First-principles data

Task: estimate the r2SCAN+D3(BJ) result for AsAt3 (R-3, No. 148) (remark: without LO-TO splitting).
Answer: ω_max(Γ) 179 cm^-1